{"formula": "β-Ga2O3 (C2/m) with 2.78% I occupancy of the O sublattice (N_I = 1.6×10²¹ cm⁻³)", "case": "periodic array of neutral dopants, site beside 3 Ga (1 of them tetrahedral), at the undoped r2SCAN lattice, no spin-orbit coupling", "xc": "HSE06 on r2SCAN geometries", "remark": "not checked against measurements; forms that distort the whole host were lower", "calculated mean energy of the I p level in the gap (above the valence band edge) [eV]": 0.90, "calculated bottom of the I p level in the gap (above the valence band edge) [eV]": 0.62, "calculated top of the I p level in the gap (above the valence band edge) [eV]": 1.14, "filling fraction of the gap level with I p character [%]": 100, "share on I of the I p level in the gap [%]": 43}
{"formula": "(0001) face of beta-Si3N4 bearing 6.0 NH2 and 6.0 NH species per square nanometre", "case": "Hf atom (in F5H5HfN3W; bonded to 3 N and F, and to 3 N of the surface) of the adsorbed product of the step Hf-N-H* + WF6 → Hf-N-WF5* + HF (earlier: HfCl4 binds at N-H and loses Cl as HCl, then NH3 replaces the grafted group's Cl with NH2, releasing HCl (three times)), coverage 0.67 per nm²", "xc": "HSE06 ΔSCF on r2SCAN+rVV10 geometries", "remark": "its lab check passed, but had no case like this; its calibration, in a metal, may not carry over; the product may have lower forms; less sure for a transition metal in a compound", "Hf 4f7/2 core-electron binding energy (CEBE) from the adsorbate-free substrate's vacuum level on a scale anchored to one measured line [eV]": 19.85}
{"formula": "CH2NH2* → CH2* + NH2* on Co/Si-terminated CoSi(100)", "xc": "rev-vdW-DF2", "remark": "this method missed its lab check", "transition-state energy relative to the adsorbed reactant [eV]": 1.01}
{"formula": "reduced-density amorphous InGaZnO4 (ρ = 5.53 g cm⁻³)", "case": "96 O atoms, defect-free, quenched sample 8", "xc": "r2SCAN", "remark": "not checked against measurements; a learned potential made the glass", "standard deviation of per-atom O 1s binding-energy shifts in the initial-state approximation [eV]": 0.40, "most negative O 1s core-level binding-energy shift from the average (initial-state approximation) [eV]": -1.12, "highest initial-state O 1s binding energy minus the mean for the same atoms [eV]": 1.15}